- HfO2(-111) (monoclinic, hydroxylated, 2.3 terminal OH nm⁻² + 2.3 bridging OH nm⁻²), N atom (in C2H7N, which has no bond to the surface; bonded to H and 2 C; donating an H bond to O) of reacted Zr(NMe2)4 (split into C6H18N3Zr (on Hf and O) and C2H7N (with H from the slab, with no bond to the surface)), at a coverage of 0.76/nm²: r²SCAN ΔSCF on r²SCAN+rVV10 geometries (remark: its lab check passed, but had no case like this; other products may be lower) core-level N 1s binding energy (from the vacuum level of the adsorbate-free surface, calibrated to one measured line) 403.81 eV
- amorphous InGaZnO4 with 6.9 OH per nm², N atom (bonded to 2 C and Si, and to Ga of the surface) of intact adsorbed SiH3(NMe2), coverage 0.86 per nm²: PBEsol ΔSCF on r²SCAN+rVV10 geometries (remark: its lab check passed, but had no case like this; one small patch, and a learned potential made the glass; the surface is metastable, as it has a lower form; partly dissociated, with a bond stretched by over 18%) core-level N 1s binding energy (from the vacuum level of the adsorbate-free surface, calibrated to one measured line) 403.74 eV